## ZnPdF6 (R-3)
the Bethe-Salpeter equation for an X-ray absorption spectrum (on r2SCAN's bands) results
cross-section at the first peak of the F K edge by the Bethe-Salpeter equation: 1.90 Mb

## monoclinic ErO(OH)
r2SCAN+rVV10 results
density: 7.95 g/cm³
energy above competing phases: -29 meV/atom

## cubic Nd<sub>3</sub>Lu (Pm-3m, No. 221)
linear response in r2SCAN results
electron-phonon coupling λ: 0.89

## BaCa2Y6O12 (P-6)
PBE0 results
remark: without LO-TO splitting
highest zone-center phonon: 625 cm-1

## orthorhombic Bi<sub>2</sub>TiO<sub>5</sub> (Cmc2<sub>1</sub>, No. 36)
DFT-HSE06 results
calculated least direct gap: 3.90 eV
calculated band gap with spin-orbit coupling: 3.60 eV
density: 7.07 g/cm³
energy above competing phases: -8 meV/atom

## cubic ordered VW<sub>0.5</sub>Mo<sub>0.5</sub> (Fm-3m, No. 225)
DFT-r2SCAN results
density: 11.05 g/cm³
energy above competing phases: 9 meV/atom
cohesive energy: 5.83 eV/atom
states at Fermi level: 0.73 per eV per atom

## tetragonal CsN<sub>3</sub>
DD-RSH-CAM with spin-orbit coupling results
calculated band gap: 7.60 eV

## Ca4MnO5 (C2/m)
PBEsol+U, on the structure from r2SCAN+U results
electronic permittivity: 4.04